Formula	Space group	Functional	Plasma energy of the free electrons [eV]
Li-Al compound LiAl2	Fd-3m	r2SCAN, from the optical spectrum	6.16
strontium magnesium zinc telluride SrMgZnTe	F-43m	r2SCAN+rVV10, from the optical spectrum	3.86